Simulation summary

- tetragonal GaZn₂AuY in I4̄m2, No. 119: HSE06 hybrid DFT (remark: without LO-TO splitting) top zone-centre optical mode 245 cm-1
- monoclinic ZnCd₂PbSe₄ in Pm, No. 6, ε_biax = +2.4% in the (001) plane, all other strains zero: HSE06 hybrid DFT (remark: without LO-TO splitting) top zone-centre optical mode 197 cm-1